With r²SCAN, we obtain for the Σ9 (110)/(-7-78)[1-10] asymmetric tilt grain boundary in bcc Ta (remark: not checked against measurements; may depend on the cell's size) a work of separation to the crystal's plain, relaxed faces of 4.15 J/m².